Formula & Space group & Theory & Result \\
\hline
Bi$_{2}$ZnO$_{6}$ (bismuth zinc oxide) & P$\bar{3}$1m, trigonal & r2SCAN & effective mass of electrons in the (001) plane 0.16 m₀; electron effective mass along the c axis 0.081 m₀ \\
Cs$_{2}$PdHg$_{2}$H$_{4}$ (cesium palladium mercury hydride) & I4/mmm, tetragonal & r2SCAN & r2SCAN band gap without spin-orbit coupling 0.56 eV \\